Simulation summary

compound; symmetry; case; functional; remark; result
YPdSi (010) surface; Pmmn, #59; a half layer of Y termination above Pd, Si, Pd, Si, 2 Y, Si, Pd, Si, Pd and 2 Y; r2SCAN; -; WF 2.27 eV
ordered SnSe0.75S0.25 (10-1) surface; Pm, #6; Sn termination above Sn and Se; r2SCAN+rVV10; -; "mean surface energy γ 0.38 J/m^2; mean direction-averaged surface stress (tensile positive) 0.7 N/m"
zirconium dioxide (ZrO2); Pca21, #29; Ni_i center; HSE06; -; "E(+4/+3) - E_VBM 0.45 eV; E_CBM - E(+4/+3) 5.06 eV; E(+3/+2) - E_VBM 0.76 eV; E_CBM - E(+3/+2) 4.75 eV; E(+2/+1) - E_VBM 2.84 eV; E_CBM - E(+2/+1) 2.67 eV"
K6MgO4; P63mc; (10-10) surface, ending in K over 2 K, from the bulk band edges; HSE06; The ionisation energy lies outside the usual range, so it may be wrong; EA -0.94 eV
ferroelectric orthorhombic hafnia; -; Si_Hf-Al_Hf complex; HSE06; -; "E(0/-1) - E_VBM 0.98 eV; E_CBM - E(0/-1) 5.10 eV; E(-1/-3) - E_VBM 5.18 eV; E_CBM - E(-1/-3) 0.90 eV"
BaMg5As4; P-3m1, #164; Cr_Mg center, site 2d at 1/3 2/3 0.21; HSE06; -; "E(+1/0) - E_VBM 0.23 eV; E_CBM - E(+1/0) 1.15 eV; E(0/-1) - E_VBM 0.80 eV; E_CBM - E(0/-1) 0.58 eV"
La3Cu (001) surface; Cmcm, #63; La termination above LaCu; r2SCAN; -; surface energy γ 0.87 J/m^2
tetragonal MnFeAs (100) surface; -; a half layer of MnFeAs termination above MnFeAs; r2SCAN; -; tensile surface stress τ averaged over in-plane directions 0.0 N/m
dolomite calcium magnesium carbonate; -; La_Ca center; r2SCAN with HSE06 band edges; -; "no. of unpaired electrons for defect charge +1 0.00; no. of unpaired electrons for defect charge 0 1; no. of unpaired electrons for defect charge -1 0.00"
alpha-calcium fluoride; -; Mg_Ca center, in the growth that favours it most; r2SCAN with HSE06 band edges; further charges may be stable; "formation energy E_f of the defect with charge 0 for a Fermi level at the top of the valence band 0.86 eV; formation energy E_f of the defect with charge -1 for a Fermi level at the top of the valence band 10.61 eV; formation energy E_f of the defect with charge -2 for a Fermi level at the top of the valence band 19.31 eV"
mullite-type Bi2Al4O9 (100) surface; -; Bi termination above AlO2, from the bulk band edges; r2SCAN; -; E_vac − E_VBM 5.09 eV
In4Se3; Pnnm; Sb on Se's site, site 4g at 0.35 0.1 0, in the growth that favours it most; r2SCAN+rVV10 with HSE06 band edges; -; formation energy with the Fermi level at midgap 0.65 eV
Ba2FeWO6; R-3m; neutral Ba vacancy, site 6c at 0 0 0.13, Ba-rich; r2SCAN+U; -; change in net magnetic moment 0.0 Bohr magnetons
germanium monotelluride (GeTe); P3m1, #156; -; r2SCAN+rVV10; -; "vacuum level difference between the two sides of the monolayer 0.06 eV; vertical distance between the top and bottom atoms of a layer 1.55 Å; monolayer strain on release from the crystal -1.3 %; basal spacing of the crystal 4.59 Å; minimum interlayer atom–atom distance 3.81 Å"
alpha-Al2O3; R-3c; C on O's site next to Zr on Al's site; PBE0; -; "binding energy of the complex ((C_O-Zr_Al)^{+3} formed from C_O^{+2} + Zr_Al^{+1}, energy cost of separating the pair) -0.31 eV; binding energy of the complex ((C_O-Zr_Al)^{+2} formed from C_O^{+1} + Zr_Al^{+1}, energy cost of separating the pair) 0.09 eV; binding energy of the complex ((C_O-Zr_Al)^{+1} formed from C_O^{0} + Zr_Al^{+1}, energy cost of separating the pair) 0.41 eV; binding energy of the complex ((C_O-Zr_Al)^{0} formed from C_O^{-1} + Zr_Al^{+1}, energy cost of separating the pair) 1.22 eV; binding energy of the complex ((C_O-Zr_Al)^{-1} formed from C_O^{-2} + Zr_Al^{+1}, energy cost of separating the pair) 2.07 eV"
V2O3(SeO4)2; C2/c, #15; N_O center, site 8f at 0.24 0.15 0.28; r2SCAN with HSE06 band edges; -; "no. of unpaired electrons for defect charge +3 0.00; no. of unpaired electrons for defect charge +2 1; no. of unpaired electrons for defect charge +1 0.00; no. of unpaired electrons for defect charge 0 1; no. of unpaired electrons for defect charge -1 0.00"
skippenite (Bi2TeSe2); R-3m; Te on Se's site; HSE06; -; "E(+2/0) - E_VBM 0.17 eV; E_CBM - E(+2/0) 1.03 eV"
Ba2Y(CO3)2F3; Pbcn, #60; neutral Vac_Y center, Y-rich; r2SCAN; -; defect formation energy 14.96 eV
Cr3N2 (10-10) surface; R-3c, #167; Cr3N2 termination above Cr3N2; r2SCAN; -; change in distance of the outermost N atoms from the slab midplane on relaxation -0.03 Å
BiInTeS2; P21/m, #11; H_i center; HSE06; -; "E(+1/-1) - E_VBM 1.50 eV; E_CBM - E(+1/-1) 0.11 eV"
Nb2Se9; P-1, #2; Sb_Se center, site 2i at 0.08 0.84 0.17, in the growth that favours it most; r2SCAN+rVV10 with HSE06 band edges; further charges may be stable; "formation energy E_f of the defect with charge 0 for a Fermi level at the top of the valence band 1.73 eV; formation energy E_f of the defect with charge -1 for a Fermi level at the top of the valence band 2.38 eV"
ZnAu2F8; P21/c, #14; In_Zn center; r2SCAN with HSE06 band edges; -; "E(+1/0) - E_VBM 2.46 eV; E_CBM - E(+1/0) 1.46 eV"
CdI2-type titanium dichloride (11-21) surface; -; a half layer of Cl termination above a half layer of Ti, a half layer of Cl and Cl, from the bulk band edges; HSE06; -; E_vac − E_VBM 5.09 eV
AgAuF5; P-1; (011) surface, ending in F over F and AgAuF; r2SCAN; -; change in distance of the outermost F atoms from the slab midplane on relaxation -0.05 Å
titanite-type CaAlSiO4F; -; P_Si center; r2SCAN with HSE06 band edges; -; "ZPL for capture of a valence-band hole (initial charge state 0) 6.03 eV; Franck-Condon shift dFC for capture of a hole by a center of charge 0 3.37 eV; average phonon energy for hole capture in charge state 0 66 meV; lower-bound estimate of the Huang–Rhys parameter S for hole trapping in charge state 0 50.7; crossing-point barrier for nonradiative multiphonon hole capture by the center in charge state 0 0.52 eV; vertical emission energy for radiative hole capture by the 0 state 2.66 eV"
Ag2MgSnS4; I-4, #82; neutral Vac_S center, S-rich; r2SCAN; -; defect formation energy 2.04 eV
Li7NbO6 (0001) surface; R3, #146; 3 Li termination above 3 O and Nb, from the bulk band edges; r2SCAN; -; E_vac − E_VBM 4.60 eV
SrV0.75Nb0.25O3; Pm-3m, #221; substitutionally disordered alloy; r2SCAN+U; -; "mixing enthalpy -64.2 meV per atom; interaction parameter Ω -1.712 eV per shared site; net spin magnetic moment per atom 0.20 μB per atom; mass density 5.47 g cm⁻³; relative volume of mixing ΔV_mix/V_Vegard 1.5 %"
magnesia (MgO); -; Ti_Mg-B_Mg complex; HSE06; "B_Mg–Ti_Mg can rearrange into a lower defect; another spin is within 0.1 eV"; total magnetisation (charge state 0) 1 Bohr magnetons
monoclinic copper germanium sulfide; -; S_Ge center, in the growth that favours it most; r2SCAN with HSE06 band edges; further charges may be stable; "formation energy E_f of the defect with charge -1 for a Fermi level at the top of the valence band 3.70 eV; formation energy E_f of the defect with charge -2 for a Fermi level at the top of the valence band 4.95 eV"
SrEr2O4; Pnma; (001) surface, ending in O over O and Sr, from the bulk band edges; r2SCAN; 4f levels left out; E_vac − E_VBM 5.62 eV
AgIn0.35Ga0.65Te2; I-42d, #122; substitutionally disordered alloy; r2SCAN+rVV10; -; "average In–Te nearest-neighbor distance 2.79 Å; average Ga–Te nearest-neighbor distance 2.64 Å"